Simulation summary

ScTiSi2 (space group Amm2) was studied in r2SCAN meta-GGA, where its number of electrons in occupied 3d states per Sc atom equals 2.1, its DOS-weighted average of E − E_F over occupied Sc 3d states equals -2.08 eV, its number of electrons in occupied 3d states per Ti atom equals 3.0, its DOS-weighted average of E − E_F over occupied Ti 3d states equals -1.65 eV, its number of electrons in occupied 3p states per Si atom equals 3.1 and its DOS-weighted average of E − E_F over occupied Si 3p states equals -3.55 eV. Cu2AgF6 (space group C2/m, No. 12) was studied in r2SCAN+U, where its number of electrons in occupied 4d states per Ag atom equals 9.3, its silver 4d band centre (filled states only, valence band top at zero) equals -2.08 eV, its number of electrons in occupied 3d states per Cu atom equals 9.1, its copper 3d band centre (filled states only, valence band top at zero) equals -2.96 eV, its number of electrons in occupied 2p states per F atom equals 5.7 and its fluorine 2p band centre (filled states only, valence band top at zero) equals -3.26 eV. Tl2Zr(AsO4)2 (space group P-3) was studied in r2SCAN meta-GGA, where its number of electrons in occupied 6s states per Tl atom equals 1.9, its thallium 6s band centre (filled states only, valence band top at zero) equals -2.41 eV, its number of electrons in occupied 6p states per Tl atom equals 0.5, its thallium 6p band centre (filled states only, valence band top at zero) equals -2.29 eV, its number of electrons in occupied 4d states per Zr atom equals 1.7 and its zirconium 4d band centre (filled states only, valence band top at zero) equals -3.52 eV. Ca3BiP (space group C2/m) was studied in r2SCAN+rVV10, where its number of electrons in occupied 6s states per Bi atom equals 1.8, its bismuth 6s band centre (filled states only, valence band top at zero) equals -10.25 eV, its number of electrons in occupied 6p states per Bi atom equals 4.9, its bismuth 6p band centre (filled states only, valence band top at zero) equals -1.66 eV, its number of electrons in occupied 3p states per P atom equals 4.9 and its phosphorus 3p band centre (filled states only, valence band top at zero) equals -1.87 eV. InAu6Y2 (space group P-3m1, No. 164) was studied in r2SCAN meta-GGA, where its number of electrons in occupied 5p states per In atom equals 2.6 and its DOS-weighted average of E − E_F over occupied In 5p states equals -3.33 eV. C16H18 (space group C2/c) was studied in r2SCAN+rVV10, where its number of electrons in occupied 2p states per C atom equals 3.1, its carbon 2p band centre (filled states only, valence band top at zero) equals -4.74 eV, its number of electrons in occupied 1s states per H atom equals 0.7 and its hydrogen 1s band centre (filled states only, valence band top at zero) equals -5.07 eV. GeAsTe2 (space group Pmmm) was studied in r2SCAN+rVV10, where its number of electrons in occupied 4s states per Ge atom equals 1.8, its DOS-weighted average of E − E_F over occupied Ge 4s states equals -7.90 eV, its number of electrons in occupied 4p states per Ge atom equals 2.3, its DOS-weighted average of E − E_F over occupied Ge 4p states equals -4.31 eV, its number of electrons in occupied 4s states per As atom equals 1.9 and its DOS-weighted average of E − E_F over occupied As 4s states equals -10.86 eV. Within r2SCAN meta-GGA, SnCuPd4Sc2 (space group R-3m, No. 166) is found to have a number of electrons in occupied 3d states per Sc atom of 1.7, a DOS-weighted average of E − E_F over occupied Sc 3d states of -2.73 eV, a number of electrons in occupied 4d states per Pd atom of 9.3, a DOS-weighted average of E − E_F over occupied Pd 4d states of -3.41 eV, a number of electrons in occupied 3d states per Cu atom of 9.8 and a DOS-weighted average of E − E_F over occupied Cu 3d states of -2.33 eV. La4Ag3O4S4 (space group I-42m) was studied in r2SCAN meta-GGA, where its number of electrons in occupied 4d states per Ag atom equals 9.8, its DOS-weighted average of E − E_F over occupied Ag 4d states equals -3.45 eV, its number of electrons in occupied 5d states per La atom equals 1.3, its DOS-weighted average of E − E_F over occupied La 5d states equals -2.86 eV, its number of electrons in occupied 4f states per La atom equals 0.2 and its DOS-weighted average of E − E_F over occupied La 4f states equals -1.93 eV. Rh3PdK3O8 (space group R-3m, No. 166) was studied in r2SCAN meta-GGA, where its number of electrons in occupied 2p states per O atom equals 4.9 and its oxygen 2p band centre (filled states only, valence band top at zero) equals -4.25 eV. Within r2SCAN meta-GGA, MoZrHf4 (space group C2/m, No. 12) is found to have a number of electrons in occupied 5d states per Hf atom of 3.0, a DOS-weighted average of E − E_F over occupied Hf 5d states of -1.57 eV, a number of electrons in occupied 4d states per Zr atom of 3.1, a DOS-weighted average of E − E_F over occupied Zr 4d states of -1.35 eV, a number of electrons in occupied 4d states per Mo atom of 5.5 and a DOS-weighted average of E − E_F over occupied Mo 4d states of -1.60 eV. Within r2SCAN meta-GGA, PdIr4La6 (space group I-42m, No. 121) is found to have a number of electrons in occupied 4d states per Pd atom of 9.2 and a DOS-weighted average of E − E_F over occupied Pd 4d states of -3.55 eV. BaMoO4 (space group C2/m) was studied in r2SCAN meta-GGA, where its number of electrons in occupied 5p states per Ba atom equals 5.9, its barium 5p band centre (filled states only, valence band top at zero) equals -10.04 eV, its number of electrons in occupied 4d states per Mo atom equals 3.5, its molybdenum 4d band centre (filled states only, valence band top at zero) equals -3.51 eV, its number of electrons in occupied 2p states per O atom equals 4.9 and its oxygen 2p band centre (filled states only, valence band top at zero) equals -1.82 eV. Within r2SCAN meta-GGA, Ni12La (space group I4/mmm, No. 139) is found to have a number of electrons in occupied 5d states per La atom of 2.6, a DOS-weighted average of E − E_F over occupied La 5d states of -3.12 eV, a number of electrons in occupied 4f states per La atom of 0.3, a DOS-weighted average of E − E_F over occupied La 4f states of -2.03 eV, a number of electrons in occupied 3d states per Ni atom of 8.8 and a DOS-weighted average of E − E_F over occupied Ni 3d states of -2.22 eV. Within r2SCAN meta-GGA, Na4Au2SbAs (space group Amm2) is found to have a number of electrons in occupied 5d states per Au atom of 9.8, a gold 5d band centre (filled states only, valence band top at zero) of -4.10 eV, a number of electrons in occupied 5s states per Sb atom of 1.7, an antimony 5s band centre (filled states only, valence band top at zero) of -8.86 eV, a number of electrons in occupied 5p states per Sb atom of 4.4 and an antimony 5p band centre (filled states only, valence band top at zero) of -1.78 eV. Within r2SCAN meta-GGA, CaSrGe2O6 (space group C2/c, No. 15) is found to have a number of electrons in occupied 4s states per Ge atom of 0.5, a germanium 4s band centre (filled states only, valence band top at zero) of -7.05 eV, a number of electrons in occupied 4p states per Ge atom of 1.0, a germanium 4p band centre (filled states only, valence band top at zero) of -3.84 eV, a number of electrons in occupied 2p states per O atom of 5.1 and an oxygen 2p band centre (filled states only, valence band top at zero) of -2.16 eV. Within r2SCAN meta-GGA, cation-ordered rock-salt lithium orthoniobate is found to have a number of electrons in occupied 4d states per Nb atom of 2.6, a niobium 4d band centre (filled states only, valence band top at zero) of -3.16 eV, a number of electrons in occupied 2p states per O atom of 5.1 and an oxygen 2p band centre (filled states only, valence band top at zero) of -1.70 eV. Within r2SCAN meta-GGA, GaIr (space group P2_13, No. 198) is found to have a number of electrons in occupied 5d states per Ir atom of 8.0, a DOS-weighted average of E − E_F over occupied Ir 5d states of -3.10 eV, a number of electrons in occupied 4s states per Ga atom of 1.0, a DOS-weighted average of E − E_F over occupied Ga 4s states of -7.68 eV, a number of electrons in occupied 4p states per Ga atom of 2.1 and a DOS-weighted average of E − E_F over occupied Ga 4p states of -4.77 eV. La4Au2O9 (space group Pbcn) was studied in r2SCAN meta-GGA, where its number of electrons in occupied 5d states per La atom equals 1.1, its lanthanum 5d band centre (filled states only, valence band top at zero) equals -2.46 eV, its number of electrons in occupied 4f states per La atom equals 0.2, its lanthanum 4f band centre (filled states only, valence band top at zero) equals -1.47 eV, its number of electrons in occupied 5d states per Au atom equals 8.8 and its gold 5d band centre (filled states only, valence band top at zero) equals -3.97 eV. FeCs2Br4 (space group P-1, No. 2) was studied in r2SCAN+U+rVV10, where its number of electrons in occupied 5p states per Cs atom equals 6.0, its cesium 5p band centre (filled states only, valence band top at zero) equals -7.37 eV, its number of electrons in occupied 3d states per Fe atom equals 6.2, its iron 3d band centre (filled states only, valence band top at zero) equals -3.68 eV, its number of electrons in occupied 4p states per Br atom equals 5.7 and its bromine 4p band centre (filled states only, valence band top at zero) equals -1.88 eV. CrCu3Te2S2 (space group Cmm2, No. 35) was studied in r2SCAN meta-GGA, where its number of electrons in occupied 3d states per Cu atom equals 9.7, its DOS-weighted average of E − E_F over occupied Cu 3d states equals -2.70 eV, its number of electrons in occupied 3d states per Cr atom equals 5.1, its DOS-weighted average of E − E_F over occupied Cr 3d states equals -2.53 eV, its number of electrons in occupied 5s states per Te atom equals 1.8 and its DOS-weighted average of E − E_F over occupied Te 5s states equals -11.52 eV. Within r2SCAN meta-GGA, LaNiPtZn (space group R3m) is found to have a number of electrons in occupied 5d states per Pt atom of 9.1, a DOS-weighted average of E − E_F over occupied Pt 5d states of -3.53 eV, a number of electrons in occupied 3d states per Zn atom of 10 and a DOS-weighted average of E − E_F over occupied Zn 3d states of -7.33 eV. Within r2SCAN meta-GGA, ZnAuPdHf (space group F-43m, No. 216) is found to have a number of electrons in occupied 5d states per Hf atom of 3.2, a DOS-weighted average of E − E_F over occupied Hf 5d states of -3.05 eV, a number of electrons in occupied 4d states per Pd atom of 9.3, a DOS-weighted average of E − E_F over occupied Pd 4d states of -3.51 eV, a number of electrons in occupied 5d states per Au atom of 9.5 and a DOS-weighted average of E − E_F over occupied Au 5d states of -5.61 eV. Within r2SCAN+rVV10, CdK2Te2 (space group Ibam, No. 72) is found to have a number of electrons in occupied 3p states per K atom of 6.0, a potassium 3p band centre (filled states only, valence band top at zero) of -13.68 eV, a number of electrons in occupied 4d states per Cd atom of 10, a cadmium 4d band centre (filled states only, valence band top at zero) of -8.07 eV, a number of electrons in occupied 5s states per Te atom of 1.9 and a tellurium 5s band centre (filled states only, valence band top at zero) of -9.86 eV. Within r2SCAN+rVV10, AuGdCsTe3 (space group Cmcm, No. 63) is found to have a number of electrons in occupied 5p states per Cs atom of 6.0, a DOS-weighted average of E − E_F over occupied Cs 5p states of -8.42 eV, a number of electrons in occupied 5d states per Gd atom of 2.1, a number of electrons in occupied 4f states per Gd atom of 7.1, a DOS-weighted average of E − E_F over occupied Gd 4f states of -4.90 eV and a number of electrons in occupied 5d states per Au atom of 9.7. Within r2SCAN meta-GGA, Al2CrV6 (space group P-3m1, No. 164) is found to have a number of electrons in occupied 3d states per V atom of 4.0, a DOS-weighted average of E − E_F over occupied V 3d states of -1.47 eV, a number of electrons in occupied 3d states per Cr atom of 5.2, a DOS-weighted average of E − E_F over occupied Cr 3d states of -1.78 eV, a number of electrons in occupied 3p states per Al atom of 2.5 and a DOS-weighted average of E − E_F over occupied Al 3p states of -3.28 eV. Within r2SCAN+rVV10, ZnSr2As (space group Amm2, No. 38) is found to have a number of electrons in occupied 3d states per Zn atom of 10, a DOS-weighted average of E − E_F over occupied Zn 3d states of -7.47 eV, a number of electrons in occupied 4s states per As atom of 1.8, a DOS-weighted average of E − E_F over occupied As 4s states of -10.91 eV, a number of electrons in occupied 4p states per As atom of 4.9 and a DOS-weighted average of E − E_F over occupied As 4p states of -2.61 eV. Within r2SCAN meta-GGA, La5Y7 (space group C2/m) is found to have a number of electrons in occupied 5d states per La atom of 2.5, a DOS-weighted average of E − E_F over occupied La 5d states of -0.98 eV, a number of electrons in occupied 4f states per La atom of 0.1, a DOS-weighted average of E − E_F over occupied La 4f states of -0.59 eV, a number of electrons in occupied 4d states per Y atom of 1.9 and a DOS-weighted average of E − E_F over occupied Y 4d states of -0.87 eV. Ga8O18B4 (space group Cm, No. 8) was studied in r2SCAN meta-GGA, where its number of electrons in occupied 4s states per Ga atom equals 0.5, its gallium 4s band centre (filled states only, valence band top at zero) equals -6.76 eV, its number of electrons in occupied 4p states per Ga atom equals 0.7, its gallium 4p band centre (filled states only, valence band top at zero) equals -4.58 eV, its number of electrons in occupied 2p states per B atom equals 1.0 and its boron 2p band centre (filled states only, valence band top at zero) equals -5.13 eV. In2Ni3La (space group P-62m, No. 189) was studied in r2SCAN meta-GGA, where its number of electrons in occupied 5s states per In atom equals 1.1, its DOS-weighted average of E − E_F over occupied In 5s states equals -6.26 eV, its number of electrons in occupied 5p states per In atom equals 2.3 and its DOS-weighted average of E − E_F over occupied In 5p states equals -2.95 eV. GaPd6Mn5 (space group Immm, No. 71) was studied in r2SCAN meta-GGA, where its number of electrons in occupied 4p states per Ga atom equals 2.6 and its DOS-weighted average of E − E_F over occupied Ga 4p states equals -4.01 eV. CuCr2(P2O7)2 (space group P21/c) was studied in r2SCAN+U, where its number of electrons in occupied 3d states per Cu atom equals 9.2, its copper 3d band centre (filled states only, valence band top at zero) equals -3.98 eV, its number of electrons in occupied 3d states per Cr atom equals 4.0, its chromium 3d band centre (filled states only, valence band top at zero) equals -2.27 eV, its number of electrons in occupied 3p states per P atom equals 1.1 and its phosphorus 3p band centre (filled states only, valence band top at zero) equals -6.06 eV.